Calculated properties

Calculations on La2Si2O7 in Fd-3m with HSE06+BSE yield a n_BSE(589 nm) of 2.048. As measured, La2Si2O7 (phase not stated) has a refractive index of 1.762 (at 589 nm, greatest principal value).

With MACE-MPA-0+D3(BJ) (machine-learned potential), we obtain for Cs2NpCl6 in Fm-3m a longitudinal wave velocity of the polycrystalline aggregate of 2.150 km s⁻¹, a polycrystalline shear wave velocity of 1.239 km s⁻¹ and an elastic-constant Debye temperature TD of 127.3 K.